Calculated properties

- Pb4SSe2Te (space group P-1), neutral S vacancy, 32-atom cell, from the pure elements: DFT (r2SCAN) (remark: doubtful) E_f 2.4 eV